CdHgTe2 (space group No. 156), (11-20) surface plane, film thickness 11.5 Å by HLE17 -> ionization potential 6.5 eV
Sb2AsS2 (space group C2/m), sheet, 3 layers by DFT (LDA) -> ionization potential 4.6 eV
Ca3TaN3 (space group No. 63), (001) surface plane, film thickness 12.7 Å by vdW-DF-cx -> ionization potential 3.3 eV
Mg2RuH6 (space group No. 225), (111) surface plane, film thickness 7.6 Å by SCAN -> ionization potential 5.5 eV